DFT results

Q: What does r2SCAN give for the (131) surface of CoGa2Al (Cmcm)?
A: The γ_surf is 1.33 J m⁻².

Q: What does r2SCAN give for the (211) surface plane of Al₂Ni₆Sc₃ (Im3̄m) (spin-unpolarized)?
A: The γ_surf is 2.06 J m⁻².

Q: What does r²SCAN+rVV10 give for the (112̄6) surface plane of ScCsO₂ (R3̄m)?
A: The γ_surf is 0.50 J m⁻².

Task: estimate the r²SCAN+rVV10 result for the (001) surface plane of Ni₇Ta₂Te (I4mm) (spin-unpolarized).
Answer: γ_surf 0.27 J m⁻²